crystal, space group, system, method, remark, result
Cd3SeTe2, "Imm2, orthorhombic", (010) in-plane biaxial strain of -0.75%, PBEsol, -, "hole mass (harmonic mean over directions) 0.133 m_e; energy relative to the unstrained cell 0.883 meV/atom; mean in-plane stress, positive in tension -0.524 GPa"
LiCo6Bi4, "P-6m2, hexagonal", -, WC, "doubtful: the average over energy may be far from the value at the Fermi level itself, and can even change the other way", density of states within about 0.4 eV of the Fermi level 1.050 states/eV per atom